First-principles data

At the HSE06 level, ScO₂ [I4₁/amd, No. 141] shows a ΔEf of -2.36 eV/atom.
According to HSE06, RbCl [R3m] has a calculated electronic band gap of 6.01 eV. Experiment gives RbCl (NaCl type, Fm-3m) a band gap of 8.2 eV.
At the rSCAN level, Pt₈Ag [I4/mmm, No. 139] shows a D(E) averaged from about 0.2 eV below to about 0.2 eV above EF of 1.116 states/eV per atom.
At the GGA-PBEsol level, MnPd₆Au₂ [C2/m, No. 12] shows a D(E) averaged from about 0.2 eV below to about 0.2 eV above EF of 0.891 states/eV per atom, a spin polarization around the Fermi energy of 1.20 % and a maximum local spin moment of 3.885 Bohr magnetons.
According to HSEsol, Ni3Pd3Ga2 [Pmmm] has a net spin moment of 0.26 Bohr magnetons per atom.
At the MVS level, CrCo2Ge [Fm-3m] (-3% biaxial strain in the (110) plane) shows a D(E) averaged from about 0.2 eV below to about 0.2 eV above EF of 0.583 states/eV per atom, an avg. Fermi velocity vF of 1.870 10⁵ m/s, a spin polarization around the Fermi energy of 82.08 % and a maximum local spin moment of 2.315 Bohr magnetons.
According to GGA-PBEsol, Ti₃Pd₄ [I4/mmm, No. 139] (remark: doubtful: the cell is unstable against strain in DFT) has an elastic tensor component C11 of 172.0 GPa, an elastic tensor component C12 of 187.7 GPa, an elastic tensor component C13 of 142.5 GPa, an elastic tensor component C33 of 235.7 GPa and an elastic tensor component C44 of 81.57 GPa.
At the r2SCAN+rVV10 level, Ta4Mo2C3 [P3m1] shows a ΔEf of -0.54 eV/atom.
At the EAM (force field) level, Co₄PtNi₄ [I4/mmm, No. 139] ([100] axis strained uniaxially by -1.2%) shows a total energy per atom referenced to zero strain of 1.001 meV/atom and a uniaxial tensile stress (negative in compression) of -2.436 GPa.
According to HSE06, Zr₄N₃ [Cmmm, No. 65] has a calculated electronic band gap of 0.00 eV.
According to r²SCAN, TaIr₃Al₂ [P4/mmm, No. 123] (at p = 5 GPa) has a D(E) averaged from about 0.2 eV below to about 0.2 eV above EF of 0.249 states/eV per atom, an isotropic shear modulus μ (Hill approximation) of 156.5 GPa, a Hill-averaged Young's modulus of 398.1 GPa, an elastic tensor component C11 of 516.8 GPa, an elastic tensor component C12 of 160.0 GPa and an elastic tensor component C13 of 200.2 GPa.
At the r²SCAN level, AgSnAs [C2] shows an average nearest-neighbor distance at the 4-coordinate Ag site of 2.641 Å.
According to r²SCAN, Nb₅Mo₃ [P4/mmm, No. 123] has a D(E) averaged from about 0.4 eV below to about 0.4 eV above EF of 0.835 states/eV per atom.
According to PET-OMat-S (machine-learned potential), GeBi2Se4 [R-3m] (+0.8% biaxial strain in the (0001) plane) has a total energy per atom referenced to zero strain of 0.616 meV/atom and an average in-plane stress (σxx + σyy)/2 (tensile > 0) of 0.452 GPa.
According to GGA-PBEsol, MoPt3Cu2 [P4/mmm] (+1% biaxial strain in the (001) plane) has a D(E) averaged from about 0.2 eV below to about 0.2 eV above EF of 0.615 states/eV per atom, a total energy per atom referenced to zero strain of 2.155 meV/atom and an average in-plane stress (σxx + σyy)/2 (tensile > 0) of 2.470 GPa.
According to GGA-PBEsol, ordered Sn₀.₅Ge₀.₅Te [P4/mmm, No. 123] has a ΔEf of -0.16 eV/atom.